Calculated properties

crystal  symmetry  case  theory  remark  result
NbAg₄  I4/m  in the NbPd₄ lattice  DFT (PBEsol)  -  softest optical mode frequency at q = 0 (negative if unstable) 145.8 cm^-1
VAu  P4/nmm  -  r2SCAN meta-GGA  -  total magnetic moment per atom 0.45 Bohr magnetons per atom
TiSi4C5  I-4  +3.6% biaxial strain in the (001) plane, other dimensions held  HSE06 hybrid DFT  -  calculated E_gap 2.79 eV
Pb4CGe3  P-4m2  -  rev-vdW-DF2  -  E_form 0.65 eV/atom
LaHfAs  P4/nmm  -  r2SCAN meta-GGA  -  e-ph resistivity at room temperature (I ∥ ab) 35.69 μΩ·cm; ρ_ph(300 K) along c 62.53 μΩ·cm; λ 0.249; electron mean free path λ (300 K) 7.088 nm
TiCoS₂  P-31m  -  DFT (PBEsol)  doubtful  incompressibility 106 GPa
MoWF₁₀  P-1  -  HSE06 hybrid DFT  -  maximum site-projected spin moment 0.826 μB
lead orthogermanate  P1  -  HSE06 hybrid DFT  -  calculated E_gap 2.68 eV